DFT results

crystal & space group & case & theory & result \\
\hline
α-Bi2Se3 & - & Cr interstitial defect (Cr_i) & r2SCAN+rVV10 & Cr–Se nearest-neighbour bond length for charge +3 2.60 Å; Cr–Se nearest-neighbour bond length for charge +2 2.63 Å; Cr–Se nearest-neighbour bond length for charge +1 2.67 Å \\
Zn3MgSe4 & P-43m, no. 215 & Cr interstitial defect (Cr_i), alloy with ordered site occupancies & hybrid DFT (HSE06) & Cr–Se nearest-neighbour bond length for charge +2 2.66 Å; Cr–Se nearest-neighbour bond length for charge +1 2.51 Å \\